HISS predicts that the Bi_In defect in zinc-blende InP (#216) (μ_tot(q = +2) = 0 μB, μ_tot(q = +1) = 1 μB) (remark: such values missed their lab check) has a relaxation energy (charge +2, from the geometry of charge +1) of 0.22 eV, a Huang Rhys factor (charge +2, from the geometry of charge +1) of 8.4, an effective phonon energy (charge +2, along the +2/+1 configuration coordinate) of 25 meV, a relaxation energy (charge +1, from the geometry of charge +2) of 0.25 eV, a Huang Rhys factor (charge +1, from the geometry of charge +2) of 9.3 and an effective phonon energy (charge +1, along the +2/+1 configuration coordinate) of 25 meV. DD-r2SCAN gives the Vac_Hf-Vac_O complex in monoclinic HfO2 (#14) (3-fold Hf-coordinated O site, mean distance 2.08 Å, total magnetic moment 0 μB for q = -2 and 1 μB for q = -3, metastable configuration for q = -2) (remark: such values missed their lab check) a relaxation energy (charge -2, from the geometry of charge -3) of 1.26 eV, a Huang Rhys factor (charge -2, from the geometry of charge -3) of 41, an effective phonon energy (charge -2, along the -2/-3 configuration coordinate) of 26 meV, a relaxation energy (charge -3, from the geometry of charge -2) of 1.17 eV, a Huang Rhys factor (charge -3, from the geometry of charge -2) of 39 and an effective phonon energy (charge -3, along the -2/-3 configuration coordinate) of 25 meV. DD-r2SCAN predicts that the Al_Si-H_i complex in β-Si3N4 (spin state with total moment 0 μB for defect charge 0 and 1 μB for defect charge -1, metastable form of the defect at charge 0) (remark: a lower electronic state was found; one charge is never the lowest (negative U); from an extrapolated curve; such values missed their lab check) has a relaxation energy (charge -1, from the geometry of charge 0) of 2.37 eV. DD-r2SCAN predicts that Sn on Ga's site next to a vacancy of Ga in zinc-blende GaAs (F-43m) (net spin 2 μB at charge 0 and 1 μB at charge -1) (remark: such values missed their lab check) has a relaxation energy (charge 0, from the geometry of charge -1) of 0.12 eV, a Huang Rhys factor (charge 0, from the geometry of charge -1) of 11, an effective phonon energy (charge 0, along the 0/-1 configuration coordinate) of 9 meV, a relaxation energy (charge -1, from the geometry of charge 0) of 0.13 eV, a Huang Rhys factor (charge -1, from the geometry of charge 0) of 9.8 and an effective phonon energy (charge -1, along the 0/-1 configuration coordinate) of 12 meV. HSE06 hybrid DFT predicts that the Sc_Hf-Vac_O complex in HfZrO4 (#7) (on the O sublattice with 2 Hf and 1 Zr neighbours, average bond length 2.11 Å, total magnetization 1 μB for q = +2 and 0 μB for q = +1) (remark: from an extrapolated curve; such values missed their lab check) has a relaxation energy (charge +2, from the geometry of charge +1) of 1.10 eV and a Huang Rhys factor (charge +2, from the geometry of charge +1) of 29. HSE06 hybrid DFT gives the Pb_Al defect in corundum (Al2O3) (μ_tot(q = +1) = 0 μB, μ_tot(q = 0) = 1 μB) (remark: such values missed their lab check) a relaxation energy (charge +1, from the geometry of charge 0) of 1.46 eV, a Huang Rhys factor (charge +1, from the geometry of charge 0) of 35, an effective phonon energy (charge +1, along the +1/0 configuration coordinate) of 34 meV, a relaxation energy (charge 0, from the geometry of charge +1) of 1.58 eV, a Huang Rhys factor (charge 0, from the geometry of charge +1) of 39 and an effective phonon energy (charge 0, along the +1/0 configuration coordinate) of 34 meV. HISS predicts that the Re_Ga defect in beta-Ga2O3 (Ga site with O coordination number 6 and average bond distance 2.00 Å, supercell moment 1 μB for charge +3, 2 μB for charge +2) (remark: such values missed their lab check) has a relaxation energy (charge +3, from the geometry of charge +2) of 1.09 eV, a Huang Rhys factor (charge +3, from the geometry of charge +2) of 26, an effective phonon energy (charge +3, along the +3/+2 configuration coordinate) of 36 meV, a relaxation energy (charge +2, from the geometry of charge +3) of 1.14 eV, a Huang Rhys factor (charge +2, from the geometry of charge +3) of 27 and an effective phonon energy (charge +2, along the +3/+2 configuration coordinate) of 36 meV. r2SCAN meta-GGA predicts that Pd on Ge's site in diamond-cubic Ge (Fd-3m) (net spin 1 μB at charge +1 and 0 μB at charge 0) (remark: the spin is unsure; one charge would lose its carrier to a band; such values missed their lab check) has a relaxation energy (charge +1, from the geometry of charge 0) of 0.06 eV, a Huang Rhys factor (charge +1, from the geometry of charge 0) of 7.3, an effective phonon energy (charge +1, along the +1/0 configuration coordinate) of 8 meV, a relaxation energy (charge 0, from the geometry of charge +1) of 0.02 eV, a Huang Rhys factor (charge 0, from the geometry of charge +1) of 3.5 and an effective phonon energy (charge 0, along the +1/0 configuration coordinate) of 7 meV. r2SCAN meta-GGA predicts that Ti-site vanadium in anatase (TiO2) (μ_tot(q = +2) = 1 μB, μ_tot(q = +1) = 0 μB) (remark: the same atoms are lower as another defect; one charge would lose its carrier to a band; from an extrapolated curve; such values missed their lab check) has a relaxation energy (charge +2, from the geometry of charge +1) of 0.71 eV and a Huang Rhys factor (charge +2, from the geometry of charge +1) of 16. HSE06 hybrid DFT predicts that Zr on Si's site next to interstitial O in alpha-quartz SiO2 (P3221) (net spin 0 μB at charge 0 and 1 μB at charge -1) (remark: a lower electronic state was found; from an extrapolated curve; such values missed their lab check) has a relaxation energy (charge -1, from the geometry of charge 0) of 5.05 eV and a Huang Rhys factor (charge -1, from the geometry of charge 0) of 100. DD-r2SCAN predicts that the C_La defect in A-type La2O3 (spin state with total moment 0 μB for defect charge -1 and 1 μB for defect charge -2, metastable form of the defect at charge -1) (remark: it has rearranged away from the named sites; one charge is never the lowest (negative U); the same atoms are lower as another defect; such values missed their lab check) has a relaxation energy (charge -1, from the geometry of charge -2) of 1.44 eV, a Huang Rhys factor (charge -1, from the geometry of charge -2) of 43, an effective phonon energy (charge -1, along the -1/-2 configuration coordinate) of 30 meV, a relaxation energy (charge -2, from the geometry of charge -1) of 1.22 eV, a Huang Rhys factor (charge -2, from the geometry of charge -1) of 34 and an effective phonon energy (charge -2, along the -1/-2 configuration coordinate) of 31 meV. HSE06 hybrid DFT gives the K_Al defect in wurtzite AlN (#186) (μ_tot(q = -1) = 1 μB, μ_tot(q = -2) = 0 μB) (remark: such values missed their lab check) a relaxation energy (charge -1, from the geometry of charge -2) of 0.75 eV, a Huang Rhys factor (charge -1, from the geometry of charge -2) of 16, an effective phonon energy (charge -1, along the -1/-2 configuration coordinate) of 39 meV, a relaxation energy (charge -2, from the geometry of charge -1) of 0.90 eV, a Huang Rhys factor (charge -2, from the geometry of charge -1) of 18 and an effective phonon energy (charge -2, along the -1/-2 configuration coordinate) of 42 meV.